{"formula": "tetragonal LuAgF₄", "sg": "No. 123", "xc": "r2SCAN", "remark": "doubtful: two programs disagree under PBEsol", "directional harmonic mean hole mass ⟨1/mh*⟩⁻¹ [mₑ]": 7.355}
{"formula": "tetragonal BaPdZn₂Si", "sg": "No. 107", "case": "+4.5% shear, axes [110] and [001]", "xc": "HSE06", "calculated bandgap [eV]": 0.00}
{"formula": "tetragonal Ta₄Rh₄Ga₂BiSb", "sg": "No. 82", "xc": "HSE06", "cell volume per atom [A^3/atom]": 18.6}
{"formula": "monoclinic PbGe₂Te₃", "sg": "No. 8", "case": "ε_biax = +2% in the (001) plane", "xc": "SevenNet-0 (machine-learned potential)", "E_strain [meV atom⁻¹]": 1.681, "mean in-plane normal stress in the tension-positive convention [GPa]": 0.320}